r²SCAN+rVV10 predicts that Pb₂HfTiO₆ in P4mm has a calculated Eg (direct) of 3.273 eV.